First-principles data

According to LDA, strontium diazenide (space group I4/mmm) has a density of states within about 0.2 eV of the Fermi energy of 0.484 states/eV per atom and an average Fermi velocity of 5.414 10⁵ m/s.
At the PBE+D3(BJ) level, ordered FeS0.75Te0.25 (space group P4mm) (biaxial ε_∥ = +3%, (001) plane) (remark: doubtful) shows a density of states within about 0.2 eV of the Fermi energy of 0.618 states/eV per atom, an E_strain of 17.67 meV/atom and a direction-averaged in-plane stress σ_ip (positive for tension) of 5.651 GPa.
According to RPBE, Hg2STe (space group R3m) has a density of states within about 0.2 eV of the Fermi energy of 0.051 states/eV per atom.
According to LDA, fluorite-type CoSi2 (space group Fm-3m) (+3% uniaxial strain along [110], other dimensions held) has a density of states within about 0.2 eV of the Fermi energy of 0.345 states/eV per atom, an average Fermi velocity of 7.364 10⁵ m/s, an E_strain of 10.25 meV/atom and a σ (uniaxial, tension positive) of 8.977 GPa.
According to SCAN, CuBa2Te3 (space group P-6) has a density of states within about 0.2 eV of the Fermi energy of 0.950 states/eV per atom.
At the LDA (VWN) level, NbWS3Te (space group P3m1) shows a density of states within about 0.2 eV of the Fermi energy of 0.465 states/eV per atom.
According to GGA-PBE, Al6CuIr (space group P-6m2) has a density of states within about 0.2 eV of the Fermi energy of 0.327 states/eV per atom.
According to GGA-PBE, NbTaAsN (space group Pc) has a density of states within about 0.2 eV of the Fermi energy of 0.229 states/eV per atom.